Crystal	Case	Method	Remark	Result
clean (001) facet of m-HfO₂	etch step CH2F2(g) → CH2F (on 1 Hf and 1 O) + F (on 2 Hf) (CH2F2 breaking its C-F bond), surface area of 1.06 nm² per cell	r²SCAN+rVV10	the surface is metastable, as it has a lower form	Bader charge of the reacting Hf atom at the transition state 2.72 e; Bader charge of the reacting O atom at the transition state -1.28 e; Bader charge of the reacting C atom at the transition state 0.83 e; Bader charge of the reacting F atom at the transition state -0.74 e
α-cristobalite SiO2(101) with 4.9 single silanols per nm²	reaction O-Hf(NEtMe)3* + H2 → O-HfH(NEtMe)2* + HNEtMe (co-reactant's ligand exchange; following O-H* + Hf(NEtMe)4 → O-Hf(NEtMe)3* + HNEtMe; the grafted Hf is bonded to one O and one OH of the surface), 1.63 nm² cell	r²SCAN+rVV10	-	Bader charge of the reacting Hf atom at the transition state 2.48 e; Bader charge of the reacting N atom at the transition state -1.18 e